{"compound": "loss of one H atom from adsorbed HCOOH to the Mo(110) surface, leaving COOH* and H*, at a CH2CHCH2 precoverage of 2.7 per nm²", "system": "slab cell with a surface area of 1.12 nm²", "method": "RPBE//rev-vdW-DF2", "activation barrier relative to the adsorbed reactant [eV]": 0.13, "reverse activation energy relative to the separately adsorbed products [eV]": 0.97, "ΔΔE_TS (covered − clean, each vs. gas phase) [eV]": 0.32}
{"compound": "reaction Ir(C2H4)2(Cp)* → Ir(cyclo[CCHCHCHCH])(C2H4)2* + H* on Ir(211) precovered with 5.5 H per nm²", "system": "slab cell with a surface area of 1.82 nm²", "method": "optB88-vdW//rev-vdW-DF2", "remark": "the same calculation in rev-vdW-DF2 missed its lab check on clean surfaces' barriers", "activation barrier relative to the adsorbed reactant [eV]": 1.03, "transition-state energy referenced to the vapor-phase reactant [eV]": -1.47}
{"compound": "the reaction cyclo[C(CH(CH3)2)CHCH2C(CH3)CHCH]* → cymene* + H* on Ru(0001)", "system": "cymene: p-cymene", "method": "rev-vdW-DF2", "remark": "this method missed its lab check", "activation barrier relative to the adsorbed reactant [eV]": 0.42}
{"compound": "RhCl(PF3)2* → Rh(PF3)2* + Cl* on Rh(111) precovered with 6.4 Cl/nm²", "system": "slab cell with a surface area of 1.57 nm²", "method": "optB88-vdW//rev-vdW-DF2", "remark": "the same calculation in rev-vdW-DF2 missed its lab check on clean surfaces' barriers", "activation barrier relative to the adsorbed reactant [eV]": 0.45, "ΔΔE_TS (covered − clean, each vs. gas phase) [eV]": 1.64}